1. diamond-cubic germanium (Fd$\bar{3}$m), Y substitutional, charge state +1, Y relaxed off-center: DFT-HSE06 (remark: from a small supercell, whose images affect the defect strongly; rough, as an atom is too loosely held to be harmonic) stretching force constant between Y and Ge (the 2 nearest Ge among the neighbors of Y and of its starting site) 5.9 eV/Å², stretching force constant between Y and Ge (the 3rd to 4th nearest Ge among the neighbors of Y and of its starting site) 4.7 eV/Å²